Computed values

According to r²SCAN+U, delafossite LaCuO2 (R-3m) has an average sound velocity v_m of 2.45 km s⁻¹, a maximum sound velocity over all directions of 6.12 km s⁻¹, a minimum acoustic velocity v_min over all propagation directions of 1.43 km s⁻¹, a polycrystalline acoustic impedance of 27.7 MRayl and a Cahill–Watson–Pohl κ_L,min at T = 300 K of 0.71 W m-1 K-1.